SnY3Mg2 (P-3m1) | mBEEF | ΔHf: -0.40 eV per atom